1. Fe2Ga in P-62m: DFT (r2SCAN) Fe 3d partial density of states at the Fermi level per eV per Fe atom 0.36, Ga 4s partial density of states at the Fermi level per eV per Ga atom 0.038, Ga 4p partial density of states at the Fermi level per eV per Ga atom 0.19
2. Pt7In3 in C2/m, No. 12: DFT (r2SCAN) absorption cross section per particle volume (C_abs/V) for a small sphere immersed in water, 400 to 700 nm 15 μm²/μm³, absorption cross section per particle volume (C_abs/V) for a small sphere immersed in water, 700 to 1350 nm 4.0 μm²/μm³
3. NaScGa2I6 in R3, No. 146: r2SCAN+rVV10 calculated smallest same-k valence-to-conduction gap with SOC 1.74 eV
4. TaFeCoNi in Pmmm, No. 47: DFT (r2SCAN) tantalum electric field gradient (Vzz) 1.69 ×10²¹ V/m², EFG asymmetry parameter η at the Ta site 0.50, absolute value of the nuclear quadrupole coupling constant of tantalum 129 MHz, highest NQR transition frequency for Ta 27.0 MHz, iron electric field gradient (Vzz) 2.82 ×10²¹ V/m², EFG asymmetry parameter η at the Fe site 0.13
5. CsPdPuCl6 in P312, No. 149: r2SCAN+U formation energy from the elements -1.79 eV/atom
6. CrFePd4 in P4/mmm, No. 123: DFT (r2SCAN) unscreened plasma frequency 3.22 eV, root-mean-square Fermi velocity 2.74 ×10⁵ m/s, product of electrical resistivity ρ and carrier mean free path λ 15.2 ×10⁻¹⁶ Ω m², minimum plasma frequency 1.98 eV, highest plasma frequency ωp in any direction 3.69 eV, ρ0λ along the best axis 11.8 ×10⁻¹⁶ Ω m²
7. BaBeAsH in P4/nmm: r2SCAN shifted to the HSE06 gap no(589 nm) 3.11, refractive index along the c axis at 589 nm 2.95
8. Zr2PdCu3In2 in P-4m2: DFT (r2SCAN) ⟨V_Bader⟩(Zr) 14.3 Å3, ⟨V_Bader⟩(Pd) 20.0 Å3, ⟨V_Bader⟩(Cu) 15.9 Å3, ⟨V_Bader⟩(In) 18.7 Å3
9. KBaFeO3 in Cmce, No. 64: r2SCAN+U electron density-of-states effective mass 24 m0, 300 K effective density of conduction-band states NC 3e+21 cm⁻³, gap to the next-higher conduction band in the same spin channel 0.00 eV, hole mass 14 m0, hole DOS effective mass 13 m0, hole effective density of states (Nv) at 300 K 1.2e+21 cm⁻³
10. CaScGa2 in P4/mmm, No. 123: DFT (r2SCAN) real permittivity ε′ at 633 nm 3.2, imaginary permittivity ε″ at 633 nm 25
11. Ba3Ca3As4P2 in P-62m, No. 189: r2SCAN+rVV10 me* (∥ ab) 1.9 m0, me*[001] 0.15 m0
12. Zn15Ga in P-6m2, No. 187: DFT (r2SCAN) mean Bader effective charge QB of Zn 0.01 e, mean Bader effective charge QB of Ga -0.08 e